clean C54-TiSi2(001), I atom (bonded to Si, and to Ti of the surface; one of 2 alike) of intact adsorbed SiH2I2, coverage 0.64 × 10¹⁴ cm⁻² / RPBE ΔSCF on r²SCAN+rVV10 geometries (remark: its lab check passed, but had no case like this; the thin slab distorts; the surface is metastable, as it has a lower form; at best metastable, as a reacted form is lower) / I 3d5/2 core-electron binding energy (CEBE) from E_F on a scale anchored to one measured line 620.78 eV
Ir(111)-(2×2)-O (θ = 1/4, fcc sites), I atom (in HfI3; bonded to Hf, and to Ir of the surface; one of 2 alike) of reacted HfI4 (split into HfI3 (on Ir and O) and I (on Ir)), coverage 0.98 × 10¹⁴ cm⁻² / PBEsol ΔSCF on r²SCAN+rVV10 geometries (remark: its lab check passed, but had no case like this; other products may be lower) / I 3d5/2 core-electron binding energy (CEBE) from E_F on a scale anchored to one measured line 619.14 eV
(0001) face of ruthenium with 25% of its hcp hollows filled by oxygen in a 2×2 superstructure, I atom (bonded to Si) of intact adsorbed SiH2I2, coverage 0.99 × 10¹⁴ cm⁻² / RPBE ΔSCF on r²SCAN+rVV10 geometries (remark: its lab check passed, but had no case like this; at best metastable, as a reacted form is lower; a charge-transfer final state, so the main line may lie higher) / I 3d5/2 core-electron binding energy (CEBE) from E_F on a scale anchored to one measured line 618.78 eV
bare RuAl(110) surface, I atom (in I3Ti; bonded to Ti, and to 2 Ru of the surface; one of 2 alike) of reacted TiI4 (split into I3Ti (on Al and Ru) and I (on Al and Ru)), coverage 1.00 × 10¹⁴ cm⁻² / PBEsol ΔSCF on r²SCAN+rVV10 geometries (remark: its lab check passed, but had no case like this; other products may be lower) / I 3d5/2 core-electron binding energy (CEBE) from E_F on a scale anchored to one measured line 619.83 eV
clean Si-Co-Si trilayer-terminated CoSi2(111), I atom (bonded to H, and to Co of the surface) of intact adsorbed HI, coverage 0.91 × 10¹⁴ cm⁻² / PBEsol ΔSCF on r²SCAN+rVV10 geometries (remark: its lab check passed, but had no case like this; at best metastable, as a reacted form is lower) / I 3d5/2 core-electron binding energy (CEBE) from E_F on a scale anchored to one measured line 620.77 eV
α-cristobalite SiO2 (101) with silanol number α_OH = 4.9 nm⁻² (single silanols), I atom (bonded to Zr; one of 4 alike) of intact adsorbed ZrI4, coverage 0.61 × 10¹⁴ cm⁻² / PBEsol ΔSCF on r²SCAN+rVV10 geometries (remark: its lab check passed, but had no case like this) / BE(I 3d5/2) relative to E_vac of the surface prior to adsorption (single-line experimental calibration) 625.13 eV